Calculated properties

Compound; Space group; Case; Functional; Remark; Volume per atom [Å^3/atom]
KCuH2O2; C2; at 10 GPa; PET-OMAD-S (machine-learned potential); -; 10.1
GeTiO4; P312; (0001) biaxial strain, ε = +1%; rigid-ion Morse (force field); doubtful; 22.3
BaRu2P2; I4/mmm; -; LAK; -; 20.7
MgGeSn4O6; P4mm; at 3 GPa; rev-vdW-DF2; -; 15.5